low-density amorphous structure of InGaZnO4 at 5.53 grams per cubic centimetre, O atom (bonded to 1 In, 1 Ga and 1 Zn at 1.79 to 2.16 Å), defect-free quenched configuration #6 / HSE06 on r2SCAN geometries (remark: such values missed their lab check; a learned potential made the glass) / oxygen-17 quadrupolar coupling C_Q: -5.52 MHz
a single Zn adatom on bare AlN(10-10), unreacted with the surface / r2SCAN+rVV10 (remark: this method missed its lab check) / −E_ads, relative to the free atom (positive for stable adsorption): 1.08 eV
wurtzite Al0.67Sc0.33N with Ca on 8.33% of the cation sites and O on 8.33% of the anion sites, fully relaxed, single Al28Sc16Ca4N44O4 SQS / LDA (remark: the same calculation in r2SCAN+rVV10 missed its lab check) / squared thickness-mode coupling factor k_t²: 24.9 %
clean (0001) surface of ruthenium, HfCl4 adsorbed on a full inhibitor layer of 1,3-dimethylimidazol-2-ylidene (bound by IMe → C5H7N2* + ½ H2; 3.8 per nm²), less one molecule per cell,, supercell area 1.57 nm², p_gas = 10 Pa / transition-state theory on optB88-vdW//r2SCAN+rVV10 (remark: not checked against measurements; with estimated vibrations) / log10 θ_mol,eq (fractional, non-reactive) at 250 °C: -4.8
gaseous SiCl2Br, name: bromodichlorosilyl radical / r2SCAN-D4//ωB97X-D3(BJ) (remark: not checked against measurements) / VIE: 9.01 eV / vertical EA: 1.77 eV / adiabatic electron affinity (EA_a): 2.77 eV / vertical detachment energy of the anion: 3.53 eV
Hf0.5Zr0.5O2 in the centrosymmetric orthorhombic Pbcn structure with lanthanum substituting for 6.25% of the cations and fluorine for 3.12% of the anions, fully relaxed, single Hf15Zr15La2O62F2 SQS / HSE06 on r2SCAN+rVV10 geometries (remark: not checked against measurements) / computed energy band gap (counting any defect levels): 6.17 eV
gaseous ReOF4⁻, singlet, anion of: tetrafluorooxorhenium / B2GP-PLYP-D3(BJ)//ωB97X-D3(BJ) / relative electronic energy of the triplet (singlet = 0): 0.33 eV
HNMe2 adsorbed on hydroxylated bixbyite Y2O3(111), with 3.1 bridging OH per nm², undissociated, 0.52 molecules/nm² / r2SCAN+rVV10 (remark: not checked against measurements) / adsorption energy E_ads (negative = exothermic): -1.08 eV
Ti_ad on Al-terminated D0_22-Al3Ti(103), unreconstructed surface, lowest-energy termination / PBEsol (remark: not checked against measurements; its lowest form is Ti on Al's site plus Al adatom; may include the magnetism of the slab's underside; uses lower magnetic states in which it wasn't relaxed; this ideal face wouldn't be stable in equilibrium) / effective formation energy, measured from the perfectly stoichiometric bulk crystal at 300 °C: 1.00 eV
bimolecular gas-phase exchange TaBr5 + SiH2Cl2 → TaBr4Cl + SiH2BrCl / ωB97X-D3(BJ) / ΔSr(T = 298 K, P = 1 bar): 13.9 J/(mol K) / ΣZPE(products) − ΣZPE(reactants): 0.0 kJ mol⁻¹
diamond cubic Si (Fd-3m), Ir on Si's site, charge 0, spin 1/2, about C3v symmetry, nucleus: Si with 4 Si at 2.36 Å, 7.79 Å from the atom with the most spin, mean of 3 alike / HSE06 / Voronoi spin population of the atom: 0.007 electrons / net p-electron spin within the atom's projector augmented-wave sphere: 0.003 electrons
Si3H8 adsorbed on the Cl-precovered Si-terminated C54-TiSi2(111) surface (10.3 Cl/nm²), simulation cell of 1.36 nm² in the surface plane / RPBE//rev-vdW-DF2 (remark: the same calculation in rev-vdW-DF2 missed its lab check on clean surfaces; the surface itself rearranges; the layer rearranges into a lower form than its reference; an adsorbed state may be short-lived; it may split as it lands; the layer has a lower arrangement that the search missed; may include a further rebuilding of the surface) / E_ads (negative if bound): 0.19 eV